| Formula | Symmetry | Functional | Remark | Bulk modulus K [GPa] |
|---|---|---|---|---|
| AuCaCd3 | I4mm | PET-OMat-S (machine-learned potential) | - | 46 |
| MgB2C2 | Pnnm | GGA-PBEsol | - | 142 |
| CdCsLiSe2 | I-4m2 | GGA-PBEsol | - | 25 |
| CoFe2Ga2Rh3 | Fmmm | HSE | - | 194 |
| CuPt2Si | C2/m | GGA-PBEsol | - | 218 |
| AsBiGa3P | Imm2 | GGA-PBEsol | - | 61 |
| BaSbAs | Amm2 | GGA-PBEsol | - | 32 |
| PdSbAs | Pmn21 | PET-OMat-S (machine-learned potential) | doubtful: it relaxed to a cell whose proportions differ from the given one's by over 8% | 94 |
| CoRhTaZn | I-4m2 | GGA-PBEsol | - | 235 |
| Cu2S2SnTe2Zn | Fmm2 | MACE-MPA-0 (machine-learned potential) | - | 50 |
| Cs3RbTe2 | P-4m2 | PET-OMat-S (machine-learned potential) | - | 10 |
| KNaO4Zn3 | Cm | MACE-MPA-0 (machine-learned potential) | - | 73 |
| In7Pb2 | P-31m | PET-OMAD-S (machine-learned potential) | - | 42 |
| NiPt3Cu8 | P-3m1 | EAM (force field) | - | 148 |
| ZrSi5N8 | F-43m | PBE0 | - | 290 |
| C4Nb3Ta | Pm-3m | SevenNet-0 (machine-learned potential) | - | 303 |